DFT results

Al-doped 3C-SiC (F-43m, 7.6×10²⁰ cm⁻³, 1.56% of Si sites substituted), regularly spaced neutral dopants, constrained to the pristine r2SCAN cell, no SO coupling by HSE06 on r2SCAN geometries (remark: not checked against measurements) → E_V − E_F (undoped host with the same number of holes in jellium) 0.107 eV
zinc replacing molybdenum at a (112)[1-10] symmetrical tilt boundary in C11b MoSi2, 2.44 at/nm² of solute by PBEsol + Landauer transport (remark: the same calculation in r2SCAN missed its lab check on pure metals' clean boundaries; may not be converged; sensitive to the cell, as the crystal has few channels) → solute-induced increase in specific grain boundary resistance -5.7 fΩ m², area-normalized resistance 8.04 fΩ m², average probability of electron reflection 53.7 %, specific Landauer conductance (per unit area) 0.06680 ×10¹⁵ S/m²